Simulation summary

PET-OMat-S (machine-learned potential) run on SrPtH₄ (space group Immm, orthorhombic), neutral Cu in an interstitial position, 36-atom cell, from the pure elements finished: energy of formation = 0.94 eV
hybrid DFT (HSE06) run on CaBiO₂I (space group I4mm, tetragonal), Y-for-Ca substitution, 1 in 5 (remark: doubtful: it includes the strain energy of another functional's geometry) finished: ΔE_sub = -0.45 eV
PBEsol+SOC run on PuRu (space group Pm-3m), (110) surface, 7.0 Å film (remark: doubtful) finished: work function φ = 3.36 eV
r2SCAN-L run on V₃Cr₄ (space group R3m, rhombohedral), Ti-for-vanadium substitution (site 1 of 3), 1 in 12 finished: electronic density of states near the Fermi level (within about 0.4 eV) = 0.942 states/eV per atom
MACE-MPA-0+D3(BJ) (machine-learned potential) run on magnesium monoxide, Ga-for-Mg substitution, 1 in 16 finished: ΔE_sub = 4.34 eV
PET-OMat-S (machine-learned potential) run on lanthanum diselenide (space group P2₁/c, monoclinic), (001) face, 12.6 Å film finished: surface formation energy = 0.63 J m-2
r2SCAN+SOC run on BaPtZn (space group P6₃/mmc, hexagonal), Sr-for-Ba substitution, 1 in 8 finished: ΔE_sub = -0.07 eV
DFT (PBEsol) run on Pt₃TeS₄Se, P-for-S substitution (site 1 of 2) in a sheet, 1 in 16 (remark: doubtful) finished: work function φ = 4.96 eV
DFT (PBEsol) run on CrPt₂Al₄ (space group C2/m, monoclinic), Si-for-Al substitution (11-fold site), 1 in 24 finished: electronic density of states near the Fermi level (within about 0.4 eV) = 0.254 states/eV per atom, spin polarization near EF = 2.34 %, highest spin magnetic moment among all atomic sites = 2.775 Bohr magnetons
PBEsol+D3(BJ) run on Al₆NP₄As (space group Pm, monoclinic), neutral P-on-As antisite defect, 48-atom cell, from the pure elements (remark: doubtful: it includes the strain energy of another functional's geometry) finished: energy of formation = -0.41 eV
PET-OMAD-S (machine-learned potential) run on ordered Si₀.₅Ge₀.₅ (space group P4₁22, tetragonal), P-for-Si substitution, 1 in 32 finished: ΔE_sub = 0.20 eV
PET-OMat-S (machine-learned potential) run on YV₂Al₄ (space group I4/mmm, tetragonal) finished: elastic stiffness constant C44 = 70.31 GPa, Poisson's ratio (Hill) = 0.230, polycrystalline longitudinal elastic wave velocity vl = 6.788 km s⁻¹, polycrystalline transverse sound velocity = 4.019 km s⁻¹, Debye temperature from elastic wave velocities = 516.7 K
BEEF-vdW run on Ta₄AlSi (space group I422, tetragonal), Mo-for-Ta substitution, 1 in 16 (remark: doubtful: it includes the strain energy of another functional's geometry) finished: ΔE_sub = 0.37 eV
hybrid DFT (HSE06) run on VPd12 (space group Im-3), Au substituting for Pd, 1 in 24 finished: electronic density of states near the Fermi level (within about 0.4 eV) = 0.776 states/eV per atom
DFT (PBEsol) run on Zr₆Mn₇ (space group R-3m, rhombohedral) finished: a-axis lattice constant = 4.876 Å, unit-cell parameter c = 28.75 Å, ρ = 7.842 g/cc, average nearest-neighbor distance = 2.607 Å, minimum nearest-neighbour distance = 2.425 Å
r2SCAN+D3(BJ)-ATM run on Ti₅Ge₃N (space group P6₃/mcm, hexagonal), neutral Ti vacancy (8-fold site), 36-atom cell finished: electronic density of states near the Fermi level (within about 0.4 eV) = 0.581 states/eV per atom
mBEEF run on LaAuGa₂ (space group R-3m, rhombohedral), In-for-Ga substitution, 1 in 16 finished: electronic density of states near the Fermi level (within about 0.4 eV) = 0.446 states/eV per atom
DFT (PBEsol) run on GeSi₈C (space group R3m, rhombohedral), Ga-for-Si substitution (site 1 of 8), 1 in 32 finished: ΔE_sub = 0.58 eV
hybrid DFT (HSE06) run on CaMn₄Al₈ (space group I4/mmm, tetragonal), neutral Mn vacancy, 26-atom cell finished: electronic density of states near the Fermi level (within about 0.4 eV) = 0.357 states/eV per atom, spin polarization near EF = -30.68 %, total magnetic moment per cell = 20.54 Bohr magnetons, highest spin magnetic moment among all atomic sites = 3.392 Bohr magnetons
BEEF-vdW run on BaTiV₂O₈ (space group C2/m, monoclinic), neutral Ba vacancy, 48-atom cell, from the pure elements (remark: doubtful: it includes the strain energy of another functional's geometry) finished: energy of formation = 10.84 eV
DFT (r2SCAN) run on Cs₂N₃Br (space group P4/mbm, tetragonal), (100) face, 12.5 Å film finished: ionization potential = 5.21 eV
hybrid DFT (HSE06) run on chalcopyrite CuBS₂, Rh-for-Cu substitution, 1 in 8 (remark: doubtful: it includes the strain energy of another functional's geometry) finished: ΔE_sub = 1.10 eV
DFT (PBEsol) run on FeRh₂Co (space group I-4m2, tetragonal) finished: elastic stiffness constant C12 = 190.9 GPa, elastic stiffness constant C13 = 163.0 GPa, elastic stiffness constant C33 = 341.8 GPa, elastic stiffness constant C44 = 152.1 GPa, highest spin magnetic moment among all atomic sites = 2.589 Bohr magnetons, Poisson's ratio (Hill) = 0.280
DFT-LDA run on A15 Mo₃Pt (space group Pm-3n, cubic), Ag-for-Pt substitution, 1 in 8 (remark: doubtful: it includes the strain energy of another functional's geometry) finished: ΔE_sub = 1.83 eV